DFT results

compound	symmetry	system	method	remark	result
intermetallic RhPt2Zn	Cmmm	(001) in-plane biaxial strain of -4.5%	rev-vdW-DF2	doubtful	DOS within ~0.2 eV of EF 0.801 states/eV per atom
LiAgTaNbO6	R3	-	PBEsol	-	second-order elastic constant C44 47.85 GPa; frequency of the highest optical mode at Γ in the computed cell 882.4 cm^-1; formation energy referenced to the R3 phases of LiAgTa2O6 and LiAgNb2O6 1.336 meV atom⁻¹; νH 0.314; longitudinal sound velocity vl (polycrystalline) 5.391 km s⁻¹; polycrystalline transverse sound velocity 2.805 km s⁻¹
Sc2SbBi	P63/mmc	2 GPa	HSE06	-	DOS within ~0.2 eV of EF 0.145 states/eV per atom
V2MoO8	Cmm2	-2.25% uniaxial strain along [010]	HSE12	-	computed smallest direct gap 3.154 eV
nickel dioxide (NiO2)	P63mc	-	r²SCAN+rVV10	-	computed band gap 1.36 eV
KRbTiF4Cl2	Cm	-	PBE0	-	computed band gap 5.73 eV
Sn3As2Se5S	P1	-	PBEsol	-	ρ_calc 5.252 g/cm³; mean nearest-neighbour distance 2.539 Å; unit-cell parameter a 6.646 Å; unit cell dimension b 7.091 Å; c 7.126 Å; avg. NN distance (S) 2.276 Å
intermetallic Sc2Ni2Zn	Immm	-	MACE-MPA-0 (machine-learned potential)	-	G_VRH 33.88 GPa; E_VRH 90.85 GPa; νH 0.341; longitudinal sound velocity vl (polycrystalline) 4.993 km s⁻¹; polycrystalline transverse sound velocity 2.455 km s⁻¹; θD from elastic constants 325.0 K
YOs2Al2B	P4/mmm	-	HSE06	-	bulk modulus B0 174 GPa
CaAuAl	P-62m	-	LDA	-	formation energy per atom -0.72 eV atom⁻¹
rutile GeO2	P42/mnm	-2.25% biaxial strain in the (110) plane	rigid-ion Morse (force field)	-	ΔE vs. the undeformed cell 20.20 meV atom⁻¹; mean in-plane stress σ∥ (positive = tensile) -15.95 GPa
intermetallic YRuZn2	I4/mmm	-	PBEsol	-	mean atomic volume 16.3 Å³/atom